Formula; System; Theory; Remark; Infrared intensity I⊥ (per cell, field perpendicular to the surface plane) [km/mol]
H-covered Si(001)-2×1; band of the bend of SiH bonded to three Si (2 modes per cell) at the reacting site before the step BH3(g) + H* → BH2* + H2(g) (at a surface Ge atom next to Si), 2.4 nm² cell; rev-vdW-DF2; not checked against measurements; 0.2
Q³ α-cristobalite SiO2(101) surface (4.9 SiOH nm⁻²); "band of the Si-O stretch of O bonded to Hf and Si (mixed with the Hf-O stretch of O bonded to Hf and Si; motion of the slab's own bonds; one mode per cell) at the reacting site after the step O-H* + HfCp(NMe2)3 → O-Hf(C5H5)(NMe2)2* + HNMe2, 1.6 nm² cell"; rev-vdW-DF2; "not checked against measurements; the product may have lower forms"; 360
β-Si3N4(0001) functionalized with NH2 at 6.0/nm² and NH at 6.0/nm²; "band of the N-H stretch of weakly hydrogen-bonded NH bonded to two Si (one mode per cell) at the reacting site before the step N-MoF5* + N2H4 → N-MoF4(NHNH2)* + HF (earlier: MoF6 binds at N-H and loses F as HF; one surface proton had also moved), 1.5 nm² cell"; r2SCAN+rVV10; not checked against measurements; 13
hydroxylated monoclinic HfO2(-111), with 2.3 terminal OH and 2.3 bridging OH per nm²; band of the O-H stretch of hydrogen-bonded OH bonded to two Hf (one mode per cell) at the reacting site before the step Mo(CO)6 → Mo(CO)5* + CO, 1.3 nm² cell; rev-vdW-DF2; not checked against measurements; 37
hydroxylated alpha-Al2O3 (0001) carrying 15.3 × 10¹⁴ bridging OH/cm²; "band of the skeletal bend at Al bonded to six O (mixed with the Hf-O stretch of O bonded to two Al and Hf; Al-O stretch of O bonded to two Al and Hf; one mode per cell) at the reacting site after the step O-H* + HfCl4 → O-HfCl3* + HCl, 1.4 nm² cell"; DFT (PBEsol); "not checked against measurements; the product may have lower forms"; 100